Computed values

Compound & Space group & Case & Theory & Remark & Result \\
\hline
gallium antimonide GaSb & F-43m, No. 216 & Ga PKA, PKA bonded to 4 Sb, 144-atom supercell, T = 0 K, recoil about 3° off [100] and 53° from the direction to a bonded neighbor, impact parameter 2.0 Å with the Sb atom 4.7 Å ahead, single trajectory at a PKA energy of 13.1 eV & r2SCAN molecular dynamics & - & excess potential energy over the defect-free crystal at t = 59.17 fs 4.46 eV; excess potential energy over the defect-free crystal at t = 89.15 fs 8.20 eV; excess potential energy over the defect-free crystal at t = 132.81 fs 8.74 eV; excess potential energy over the defect-free crystal at t = 198.34 fs 10.69 eV; excess potential energy over the defect-free crystal at t = 295.84 fs 9.95 eV; excess potential energy over the defect-free crystal at t = 438.34 fs 8.11 eV \\
indium gallium zinc oxide InGaZnO4 & - & O PKA, layered Ga/Zn-ordered structure (b < a < c), PKA bonded to 1 Ga and 3 In, 182-atom supercell at 0 K, recoil along [-0.05 1 0.05], 39° from aiming at a bonded neighbour, passing 0.5 Å from the O atom 3.3 Å ahead, one trajectory after a 15.7 eV recoil & r2SCAN molecular dynamics & may be off, as a trajectory didn't conserve energy well; may depend on the k-points and the cell's size & excess potential energy over the defect-free crystal at t = 2.45 fs 0.55 eV; excess potential energy over the defect-free crystal at t = 4.09 fs 1.80 eV; excess potential energy over the defect-free crystal at t = 5.75 fs 3.55 eV; excess potential energy over the defect-free crystal at t = 8.38 fs 6.05 eV; excess potential energy over the defect-free crystal at t = 12.39 fs 6.11 eV; excess potential energy over the defect-free crystal at t = 19.08 fs 7.11 eV \\